First-principles data

bare, unpassivated (110) RuAl, C atom (bonded to H and 2 C, and to 2 Ru of the surface; one of 2 alike) of intact adsorbed MgCp2, adsorption density 1.00 nm⁻² by PBEsol ΔSCF on r2SCAN+rVV10 geometries (remark: its lab check passed, but had no case like this; partly dissociated, with a bond stretched by over 18%; at best metastable, as a reacted form is lower) -> binding energy of the C 1s photoemission line (zero at the Fermi level, calibrated using one measured line) 284.77 eV
hydroxylated (-111) face of monoclinic-phase HfO2 bearing 2.3 terminal and 2.3 bridging OH groups per square nanometer, C atom (bonded to 2 H and 2 C; 2.0 Å above the adsorbate-free surface's top heavy atom) of intact adsorbed HexSH, adsorption density 0.76 nm⁻² by PBEsol ΔSCF on r2SCAN+rVV10 geometries (remark: its lab check passed, but had no case like this) -> C 1s binding energy (referenced to the vacuum level of the adsorbate-free surface, calibrated to one measured line) 290.20 eV
Ru(0001)-(2×2) with 0.25 ML of O in hcp sites, C atom (bonded to 2 H, C and I) of intact adsorbed EtI, adsorption density 0.99 nm⁻² by RPBE ΔSCF on r2SCAN+rVV10 geometries (remark: its lab check passed, but had no case like this) -> binding energy of the C 1s photoemission line (zero at the Fermi level, calibrated using one measured line) 284.46 eV
TiN(111), with a full layer of O in the places of the next N, and H on one O in three, C atom (in C4H8O; bonded to 3 H and C) of reacted butanal (turned into C4H9O2 (with OH from the slab, on Ti)), coverage 1.08 per nm² by RPBE ΔSCF on r2SCAN+rVV10 geometries (remark: its lab check passed, but had no case like this; an idealized termination; other products may be lower; the hole is probably overscreened in this small cell) -> binding energy of the C 1s photoemission line (zero at the Fermi level, calibrated using one measured line) 285.53 eV
bare, unpassivated (110) NiAl, C atom (in CF2; bonded to 2 F, and to Ni of the surface) of reacted CF3 (split into CF2 (on Ni) and F (on Al)), adsorption density 1.08 nm⁻² by RPBE ΔSCF on r2SCAN+rVV10 geometries (remark: its lab check passed, but had no case like this; other products may be lower) -> binding energy of the C 1s photoemission line (zero at the Fermi level, calibrated using one measured line) 287.14 eV
Ir(111) with one fcc-bound O atom per four top-layer Ir atoms (2×2 periodicity), C atom (bonded to H, 2 C and Ru, and to Ir of the surface) of intact adsorbed RuCp2, adsorption density 0.98 nm⁻² by RPBE ΔSCF on r2SCAN+rVV10 geometries (remark: its lab check passed, but had no case like this; partly dissociated, with a bond stretched by over 18%) -> binding energy of the C 1s photoemission line (zero at the Fermi level, calibrated using one measured line) 285.06 eV
pristine CoSi2(111) terminated by a complete Si–Co–Si triple layer, C atom (bonded to 2 H, O and C) of intact adsorbed EtOH, adsorption density 0.91 nm⁻² by r2SCAN ΔSCF on r2SCAN+rVV10 geometries (remark: its lab check passed, but had no case like this) -> binding energy of the C 1s photoemission line (zero at the Fermi level, calibrated using one measured line) 286.86 eV
clean surface of InGaZnO4 in the amorphous phase, C atom (bonded to 3 C and Ru; one of 2 alike) of intact adsorbed Ru(EtCp)2, adsorption density 0.86 nm⁻² by HSE06 ΔSCF on r2SCAN+rVV10 geometries (remark: its lab check passed, but had no case like this; one small patch, and a learned potential made the glass; a bond of the surface opens) -> C 1s binding energy (referenced to the vacuum level of the adsorbate-free surface, calibrated to one measured line) 291.50 eV